compound; space group; functional; remark; mean electron mass [m_e]
AsFI2; Cm; DFT (LDA); doubtful; 0.29